Ti4HfN4 (No. 15); r2SCAN; K_0: 236 GPa
(001)-oriented Ti3Mg2O2N3 surface (No. 139), slab: large; RPBE; E_ads of CO (RPBE): -0.33 eV
HgK2O2 (No. 139); r²SCAN+D4; total magnetic moment per atom: 0.0 Bohr magnetons per atom
La3Ge5 (No. 63); r2SCAN; K_0: 73 GPa